First-principles data

Q: What does DFT (LDA) give for MoV5 in P-3m1 (-1.2% biaxial strain in the (0001) plane)?
A: The N(E) within ~0.2 eV of E_F is 1.468 states/eV per atom.

Q: What does BEEF-vdW give for SSe2Te3Zr3 in P1?
A: The N(E) within ~0.2 eV of E_F is 0.097 states/eV per atom.

Q: What does TM give for CaLa2RuY in P4/mmm?
A: The N(E) within ~0.2 eV of E_F is 1.085 states/eV per atom.

Q: What does DFT (LDA) give for CrNb in Pm-3m (on the lattice of TiNb)?
A: The N(E) within ~0.2 eV of E_F is 1.087 states/eV per atom, the ⟨v_F⟩ is 4.567 10⁵ m/s and the maximum local spin moment is 0.000 μB.

Task: estimate the optB86b-vdW result for Nb3Sn2V in Amm2.
Answer: N(E) within ~0.2 eV of E_F 0.543 states/eV per atom

Q: What does r2SCAN+SOC give for Ag2PtZn in P-6m2?
A: The N(E) within ~0.2 eV of E_F is 0.352 states/eV per atom and the ⟨v_F⟩ is 8.395 10⁵ m/s.

Q: What does TM give for C4HfNb2V in I4/mmm?
A: The N(E) within ~0.2 eV of E_F is 0.392 states/eV per atom.

Q: What does HSE06+D3(BJ) give for HfPtSe6Ti in P3m1?
A: The N(E) within ~0.2 eV of E_F is 0.088 states/eV per atom.